Simulation summary

crystal & system & theory & Sc–C bond distance (reacting bond, first reactant) [Å] & Mayer bond order of the first reactant's reacting scandium–carbon bond & Hirshfeld charge of Sc in the first reactant [e] & H–O bond length (reacting bond, second reactant) [Å] & MBO of the reacting H–O bond in reactant 2 \\
\hline
gas-phase protolysis Sc(MeCp)3 + CH3OH → Sc(CH3O)(MeCp)2 + MeCpH & MeCpH: 1-methylcyclopentadiene & ωB97X-D3(BJ) & 2.50 & 1.63 & 0.42 & 0.96 & 0.98 \\